Calculated properties

GGA-PBEsol run on ordered Ga₀.₇₅Al₀.₂₅N [P4̄3m], Sn atom occupying a Ga lattice site, 8.33% Sn-doped (remark: doubtful) finished: net spin magnetization integrated over the cell = 0.310 Bohr magnetons, highest spin moment of any atom = 0.033 Bohr magnetons
GGA-PBE run on Si₈TaTiZr₂ [Cm] finished: mass density = 5.591 g cm⁻³, mean nearest-neighbor separation = 2.546 angstrom, a = 7.249 angstrom, b = 7.301 angstrom, unit cell dimension c = 7.365 angstrom, angle β between the conventional lattice vectors a and c = 104.2 degrees
LDA run on PtSi₂Ti [Pmn2₁], (100) slab, slab thickness = 7.1 Å finished: D(E) averaged from about 0.2 eV below to about 0.2 eV above E_F = 0.638 states/eV per atom
GGA-PBEsol run on ordered In₀.₇₅Ga₀.₂₅S [Pm] finished: average electronic part of the relative permittivity = 10.19, directionally averaged long-wavelength refractive index = 3.192